Simulation summary

* MgLaScCd (F-43m), -1% uniaxial strain along [100]: SevenNet-0 (machine-learned potential) E_strain 0.307 meV atom⁻¹, uniaxial stress (+ tensile, − compressive) -0.361 GPa
* ordered Mg0.5Zn0.5S (Pmc21): MS0 (remark: doubtful: it includes the strain energy of another functional's geometry) ΔHf -1.21 eV atom⁻¹
* Zr2InAs (Cm): optPBE-vdW volume 22.9 Å^3/atom
* MgLuNO (Pmc21), cell parameters taken from MgLaNO: BEEF-vdW (remark: without LO-TO splitting) maximum zone-center phonon frequency (no LO-TO splitting) 493 1/cm
* BaPtSn2Si (I4mm): DFT-r2SCAN DOS within ~0.2 eV of EF 0.291 states/eV per atom
* Be2Mg2Se3Te (R3m): DFT-PBEsol calculated band gap 1.02 eV
* Ca2HfZrGe2O10 (P-1): DFT-r2SCAN (remark: doubtful: the cells may differ in a second way, such as a distortion that only some of them made, so their differences needn't come from the stated change) volume 13.2 Å^3/atom
* SrLiAs (P63/mmc): DFT-PBEsol K0 43 GPa
* InS (Pnnm): DFT-PBEsol static dielectric constant 18.6
* LuO2 (C2/m): DFT-r2SCAN volume 12.1 Å^3/atom
* CsLiSe (P4/nmm): DFT-r2SCAN calculated band gap 2.83 eV
* La2Ni2SiAs (P-6m2): DFT-PBEsol volume 19.9 Å^3/atom
* PtGe2 (Pnnm), cell parameters taken from PtSi2: DFT-HSE06 DOS within ~0.2 eV of EF 0.272 states/eV per atom
* ZnMoN2 (P63/mmc), -1.5% biaxial strain parallel to (10-10): DFT-HSE06 volume 9.5 Å^3/atom
* Li7O2I3 (I4/mmm): DD-RSH-CAM calculated band gap 6.56 eV
* Zn2Cd3S3Te2 (C2): DFT-HSE06 (remark: doubtful: it includes the strain energy of another functional's geometry) ΔE_mix vs. C2 Zn5S3Te2 and C2 Cd5S3Te2 9.411 meV atom⁻¹
* GaAlInBP4 (Pm): PET-OMAD-S (machine-learned potential) ΔE_mix vs. Amm2 GaAl2BP4 and Amm2 GaIn2BP4 11.45 meV atom⁻¹
* KYPo2 (P63/mmc): DFT-PBEsol ΔHf -1.13 eV atom⁻¹
* Na2PbZnF6 (Fm-3m): TASK me* 0.71 mₑ
* SrBiSe3 (C2/m): DFT-PBEsol K0 31 GPa
* Sc2PbZrO6 (R3): SevenNet-0 (machine-learned potential) K0 135 GPa
* RbCrF6 (R-3), -3.6% (0001) biaxial strain, out-of-plane dimension fixed: DFT-r2SCAN frequency of the lowest Γ-point optical mode (negative values denote imaginary frequencies) -475.9 1/cm
* GaGeO3 (P-31m): PET-OMat-S (machine-learned potential) K0 112 GPa
* Ba3SrN4Br2 (P1): DFT-r2SCAN volume 24.0 Å^3/atom
* TiPtNi2 (P4/mmm): DFT-PBEsol c13 171.6 GPa, c33 346.0 GPa, c44 150.8 GPa, unscreened plasma energy averaged over polarisation directions 2.609 eV, ab-plane unscreened plasma frequency 2.709 eV, Drude plasma energy ħω_p along the c axis 2.396 eV
* Ag3UO4 (I4/mmm): r2SCAN+SOC (remark: doubtful) DOS within ~0.2 eV of EF 0.293 states/eV per atom
* GeSiC (Imm2), -3% uniaxial strain along [100]: GFN1-xTB (tight binding) (remark: without LO-TO splitting) maximum zone-center phonon frequency (no LO-TO splitting) 604 1/cm
* LuAlTa2O8 (Cmmm): DFT-PBEsol K0 202 GPa
* CuGaW2O6 (R3): DFT-PBEsol (remark: without LO-TO splitting) maximum zone-center phonon frequency (no LO-TO splitting) 640 1/cm
* AlBNP (Pmm2): DFT-r2SCAN a 2.797 angstrom, unit-cell parameter b 3.345 angstrom, lattice parameter c 4.770 angstrom, theoretical density 3.079 g/cm3, average nearest-neighbor distance 1.796 angstrom, distance from aluminum to the closest atom in its first coordination shell 1.907 angstrom
* ordered Cs1.5Rb0.5Te (P-4m2): DFT-r2SCAN frequency of the lowest Γ-point optical mode (negative values denote imaginary frequencies) 37.25 1/cm
* Mg2V2I3Br5 (Cm): rVV10 (remark: not the ground state) isotropic Poisson ratio (VRH) 0.288